DFT results

When cubic InP in No. 205 is calculated with CHGNet 0.3.0 (machine-learned potential), the lowest q = 0 optical phonon frequency ν_opt (minus sign if imaginary) is -30.30 1/cm.

We ran SevenNet-l3i5 (machine-learned potential) on InBTeF4 in F-43m and found that its lowest q = 0 optical phonon frequency ν_opt (minus sign if imaginary) is -34.63 1/cm.

When PtS in P42/mmc (-1% biaxial strain in the (001) plane) is calculated with DFT-PBEsol, the lowest q = 0 optical phonon frequency ν_opt (minus sign if imaginary) is 107.1 1/cm.

We ran DFT-r2SCAN on Ca3SiSe in Imma (-3% biaxial strain in the (001) plane, other dimensions held) and found that its lowest q = 0 optical phonon frequency ν_opt (minus sign if imaginary) is -69.81 1/cm.

We ran DFT-PBEsol on monoclinic W2MoSi6 in No. 12 ((010)-plane biaxial strain: -1%) and found that its lowest q = 0 optical phonon frequency ν_opt (minus sign if imaginary) is 131.7 1/cm.

When cubic SnOSe in No. 198 is calculated with SevenNet-l3i5 (machine-learned potential), the lowest q = 0 optical phonon frequency ν_opt (minus sign if imaginary) is 70.18 1/cm.

We ran PET-OMat-S (machine-learned potential) on CoCuAl2 in R3m and found that its lowest q = 0 optical phonon frequency ν_opt (minus sign if imaginary) is 101.3 1/cm.

When tetragonal TaAl in No. 123 is calculated with SevenNet-0 (machine-learned potential), the lowest q = 0 optical phonon frequency ν_opt (minus sign if imaginary) is 244.8 1/cm.

We ran PBE+D3 on trigonal ordered Ga0.5Al0.5As in No. 156 and found that its lowest q = 0 optical phonon frequency ν_opt (minus sign if imaginary) is 60.65 1/cm.

When cubic MgAgZn2 in No. 225 (P = 4 GPa) is calculated with DFT-PBEsol, the lowest q = 0 optical phonon frequency ν_opt (minus sign if imaginary) is 132.9 1/cm.

We ran DFT-PBEsol on orthorhombic Ag2ZnSnS4 in No. 31 and found that its lowest q = 0 optical phonon frequency ν_opt (minus sign if imaginary) is 30.97 1/cm.

We ran MACE-MPA-0 (machine-learned potential) on orthorhombic LaPdInGa in No. 65 and found that its lowest q = 0 optical phonon frequency ν_opt (minus sign if imaginary) is 51.51 1/cm.

When cubic ordered Hf0.5Zr0.5Nb2 in No. 216 is calculated with PET-OMat-S (machine-learned potential), the lowest q = 0 optical phonon frequency ν_opt (minus sign if imaginary) is 106.6 1/cm.

When tetragonal ordered LiI0.5Br0.5 in No. 123 is calculated with DFT-r2SCAN, the lowest q = 0 optical phonon frequency ν_opt (minus sign if imaginary) is -78.19 1/cm.

We ran DFT-PBEsol on wurtzite InAs in P63mc (-3% biaxial strain in the (0001) plane) and found that its lowest q = 0 optical phonon frequency ν_opt (minus sign if imaginary) is 37.59 1/cm.

When trigonal ordered Ge0.75Si0.25 in No. 164 is calculated with Tersoff (force field), the lowest q = 0 optical phonon frequency ν_opt (minus sign if imaginary) is 74.22 1/cm.

When cubic Cs2GeCl6 in No. 225 (-2.25% (001) biaxial strain, out-of-plane dimension fixed) is calculated with PET-MAD-S 1.6 (machine-learned potential), the lowest q = 0 optical phonon frequency ν_opt (minus sign if imaginary) is 71.93 1/cm.

We ran PBE+D3(BJ) on WSSe in P-6m2 (-3% biaxial strain in the (0001) plane) and found that its lowest q = 0 optical phonon frequency ν_opt (minus sign if imaginary) is 30.00 1/cm, its mean high-frequency relative permittivity is 12.70 and its orientationally averaged refractive index in the long-wavelength limit is 3.563.

We ran MACE-MPA-0 (machine-learned potential) on hexagonal ordered NiAs0.5Sb0.5 in No. 187 (P = 8 GPa) and found that its lowest q = 0 optical phonon frequency ν_opt (minus sign if imaginary) is 141.2 1/cm.

When a nanosheet of YI3 (lattice parameters set to SbI3 values) is calculated with PW91, the lowest q = 0 optical phonon frequency ν_opt (minus sign if imaginary) is 29.56 1/cm.

When ScZn2 in P6/mmm (at 3 GPa) is calculated with DFT-PBEsol, the lowest q = 0 optical phonon frequency ν_opt (minus sign if imaginary) is 118.0 1/cm.

We ran PET-OMAD-S (machine-learned potential) on R8 Si in R-3 and found that its lowest q = 0 optical phonon frequency ν_opt (minus sign if imaginary) is 115.8 1/cm.

We ran MACE-MPA-0 (machine-learned potential) on InAlSe3 in R32 and found that its lowest q = 0 optical phonon frequency ν_opt (minus sign if imaginary) is 47.34 1/cm.

We ran DFT-PBEsol on monoclinic TaAs2 in No. 12 and found that its lowest q = 0 optical phonon frequency ν_opt (minus sign if imaginary) is 123.4 1/cm.

When tetragonal ordered HgTe0.5S0.5 in No. 115 is calculated with DFT-PBEsol, the lowest q = 0 optical phonon frequency ν_opt (minus sign if imaginary) is 19.61 1/cm.

We ran DFT-PBE on cubic NiAl in No. 198 and found that its lowest q = 0 optical phonon frequency ν_opt (minus sign if imaginary) is 154.5 1/cm.

When wurtzite Si0.5Ge0.5 is calculated with MACE-MPA-0 (machine-learned potential), the lowest q = 0 optical phonon frequency ν_opt (minus sign if imaginary) is 91.32 1/cm.

We ran DFT-PBE on cubic CaSO4 in No. 216 and found that its lowest q = 0 optical phonon frequency ν_opt (minus sign if imaginary) is 31.59 1/cm.

We ran DFT-PBEsol on SiCO4 in P21 and found that its lowest q = 0 optical phonon frequency ν_opt (minus sign if imaginary) is 130.8 1/cm and its mean high-frequency relative permittivity is 2.890.

We ran SevenNet-0 (machine-learned potential) on cubic Y4ZnAs4O in No. 215 and found that its lowest q = 0 optical phonon frequency ν_opt (minus sign if imaginary) is 59.72 1/cm.

When rhombohedral InGaO3 in No. 161 is calculated with DFT-PBEsol, the lowest q = 0 optical phonon frequency ν_opt (minus sign if imaginary) is 133.7 1/cm, the mean high-frequency relative permittivity is 4.783 and the orientationally averaged refractive index in the long-wavelength limit is 2.187.

We ran DFT-r2SCAN on NbAlN2 in P-3m1 (+1.2% biaxial strain in the (0001) plane) and found that its lowest q = 0 optical phonon frequency ν_opt (minus sign if imaginary) is 204.1 1/cm.